[DFT-PBEsol] CsFeF6 in R-3m: lowest Γ-point phonon frequency excluding acoustic modes (imaginary reported as negative) = -43.71 1/cm
[MACE-MPA-0 (machine-learned potential)] EuIn2O4I in P4/mmm: mean atomic volume = 17.8 Å^3/atom
[DFT (r2SCAN)] FrNa2AsS4 in I-42m, under biaxial strain of +2.25% in the (100) plane: mean atomic volume = 30.0 Å^3/atom
[PBEsol+DMFT] Cu2CrO2 in P-3m1 (remark: not the ground state): calculated bandgap energy = 0.00 eV
[r2SCAN+D3(BJ)-ATM] MgIn2SnN4 in I-42m: ΔE_f = -0.32 eV atom⁻¹
[hybrid DFT (HSE06)] Ti2NiAl9 in P-1: calculated bandgap energy = 0.00 eV
[hybrid DFT (HSE06)] Au6In in P4/mmm: ΔE_f = 0.00 eV atom⁻¹
[DFT-PBEsol] NaRbO2 in Imm2: static dielectric constant = 5.8